a free-standing (001) film of 6 cation layers cut from monoclinic (P21/c) ZrO2, 2×1 cell, bare, doped with 2 Ga for Zr and 1 O vacancy per 54 Å² cell, dopants in the middle layers; r2SCAN+rVV10 (remark: not checked against measurements; the doped film is only metastable); solution energy per gallium atom from β-Ga2O3, releasing monoclinic ZrO2 0.955 eV per Ga; magnitude of the doping-induced change in the vacuum-level step 0.07 eV